First-principles data

Within GGA-PBE, tungsten trisulfide [#221] (at 4 GPa) (remark: doubtful: it includes the strain energy of another functional's geometry) is found to have a H − H(P6/mmm) of -13.30 meV per atom.